Calculated properties

B6Ge (R-3m) / HSE06 hybrid DFT / density of states within about 0.4 eV of the Fermi level: 0.075 states/eV per atom / shear modulus (Hill average): 97.46 GPa / Young's modulus (Hill average): 245.4 GPa / elastic constant C11: 427.1 GPa / elastic constant C12: 110.9 GPa / elastic constant C13: 61.04 GPa
GeSi2 (I41/amd), -2% uniaxial strain along [100] / DFT (PBEsol) (remark: without LO-TO splitting) / top optical phonon: 493 cm-1
ScPd2Zn3 (No. 99) / HSE06 hybrid DFT / volume: 15.7 Å³/atom
Pd9Mg2Zn (No. 164) / PET-MAD-S 1.6 (machine-learned potential) / bulk modulus: 132 GPa
LiTaOsSn (No. 216) / DFT-LDA / energy of formation: -0.33 eV/atom
LiPtIn2 (No. 225) / GAM (remark: without LO-TO splitting) / top optical phonon: 333 cm-1
LaHfAs2 (No. 166) / rev-vdW-DF2 / density of states within about 0.2 eV of the Fermi level: 0.388 states/eV per atom / mean Fermi velocity: 6.444 10⁵ m/s
ScZnAu4 (No. 65) / TM / volume: 17.1 Å³/atom